[PET-MAD-S 1.6 (machine-learned potential)] InGaAlP3 (P3m1): volume = 22 Å³/atom